Computed values

compound; symmetry; method; conduction-band effective mass [m_e]
Br5Cl4Cs3Mg3; #2; PBEsol+D3(BJ); 0.40